Computed values

Sr4Fe3MoO12 (Im-3m, No. 229) by DFT-r2SCAN => Curie Weiss temperature -253 K
RhO (P42/mmc, No. 131) by DFT-r2SCAN => Curie Weiss temperature 39 K
Zn2Fe3VO8 (C2/m) by DFT-r2SCAN => Curie Weiss temperature -167 K
TaV2Te6 (C2/m, No. 12) by DFT-r2SCAN (remark: With all its spins parallel, the crystal lies 4.1 meV per spin above this order in r2SCAN+rVV10, which is far less than in the model. So its spins don't follow the model, and none of these values can be relied on) => Curie Weiss temperature 279 K, fastest magnon speed 36 km/s
NbCrMn4 (F-43m) by DFT-r2SCAN => Curie Weiss temperature -1820 K
V4Rh4Pd5 (I4/m, No. 87) by DFT-r2SCAN => Curie Weiss temperature 152 K
CsRbEu2Bi2 (P4mm) by r²SCAN+U => Curie Weiss temperature -20 K
RbCoO2 (I-42d, No. 122) by DFT-r2SCAN => Curie Weiss temperature -1000 K
MoNi4Pt3 (I4/mmm) by DFT-r2SCAN => Curie Weiss temperature 56 K
Sr2La6Cu3IrO16 (C2/m, No. 12) by DFT-r2SCAN => Curie Weiss temperature -18 K
NbFeAl2 (P4/mmm, No. 123) by DFT-r2SCAN (remark: The state that began with all its spins parallel has moments of quite other sizes, and lies 22 meV per spin above this order in r2SCAN, which is far more than in the model. So its spins don't follow the model, and none of these values can be relied on) => Curie Weiss temperature 1450 K
Sr2Mn2O5 (Pbam, No. 55) by DFT-r2SCAN => Curie Weiss temperature -138 K, magnon bandwidth 88 meV, fastest magnon speed 17 km/s
MgIn2IrO6 (R3, No. 146) by DFT-r2SCAN => Curie Weiss temperature 11 K
V6PdAl (Pm-3, No. 200) by DFT-r2SCAN (remark: The state that began with all its spins parallel has moments of quite other sizes, and lies 8.0 meV per spin above this order in r2SCAN, which is far less than in the model. So its spins don't follow the model, and none of these values can be relied on) => Curie Weiss temperature -59 K
La2MnC4 (Ibam, No. 72) by DFT-r2SCAN => Curie Weiss temperature -857 K
Sc2Ge (P4/nmm, No. 129) by DFT-r2SCAN => Curie Weiss temperature 12 K
K3LiIr2O9 (P63/mmc, No. 194) by DFT-r2SCAN (remark: With all its spins parallel, the crystal lies 34 meV per spin above this order in r2SCAN, which is far more than in the model. So its spins don't follow the model, and none of these values can be relied on) => Curie Weiss temperature -29 K
VMnAl (P3m1, No. 156) by DFT-r2SCAN => Curie Weiss temperature -2050 K, fastest magnon speed 91 km/s, slowest magnon speed 65 km/s
Nb3Cr2Mn7 (R-3m, No. 166) by DFT-r2SCAN => Curie Weiss temperature -2130 K
SrFeIrAs2 (I-4m2, No. 119) by DFT-r2SCAN => Curie Weiss temperature -825 K
Y2TiCo2 (Immm) by DFT-r2SCAN => Curie Weiss temperature 344 K
Sr16Mn8O29 (P1, No. 1) by DFT-r2SCAN => Curie Weiss temperature -94 K
RhRuO4 (I41md, No. 109) by DFT-r2SCAN (remark: The state that began with all its spins parallel has lost its moments, and lies 21 meV per spin above this order in r2SCAN, which is far less than parallel spins do in the model. So its spins don't follow the model, and none of these values can be relied on) => Curie Weiss temperature -67 K, magnon bandwidth 417 meV, fastest magnon speed 110 km/s
EuNi2Sb2 (I4/mmm) by r²SCAN+U => Curie Weiss temperature -19 K
Ti3Rh (Immm, No. 71) by DFT-r2SCAN => Curie Weiss temperature 8.8 K
Ba4HfRu3O12 (R-3m, No. 166) by DFT-r2SCAN => Curie Weiss temperature -192 K
EuIn4 (C2/m, No. 12) by r²SCAN+U => Curie Weiss temperature 8.6 K
Sc4CoPt2 (R-3m, No. 166) by DFT-r2SCAN => Curie Weiss temperature -98 K
VCoRhGa (F-43m, No. 216) by DFT-r2SCAN => Curie Weiss temperature 133 K, spin wave stiffness 412 meV Å², exchange stiffness 6.4 pJ/m
Cu5ZnO8 (F-43m) by DFT-r2SCAN (remark: The state that began with all its spins parallel has reversed spins on Cu1, and lies 36 meV per spin above this order in r2SCAN, which is far more than spins in those directions do in the model. So its spins don't follow the model, and none of these values can be relied on) => Curie Weiss temperature 239 K
La5Co2Te (I4/mcm, No. 140) by DFT-r2SCAN => Curie Weiss temperature 19 K
NiRhO2 (R-3m, No. 166) by DFT-r2SCAN => Curie Weiss temperature -332 K